Simulation summary

compound  symmetry  method  calculated bandgap [eV]
Cs$_{2}$HgS  R3m  r2SCAN+rVV10  1.80
BKMgO$_{3}$  P2$_{1}$3  HSE  6.23